First-principles data

## Hf5MnAs4 (C2/m)
PBE results
remark: doubtful: it includes the strain energy of another functional's geometry
energy of mixing from Mn3As2 and Hf3As2 in the C2/m structure: -93.09 meV/atom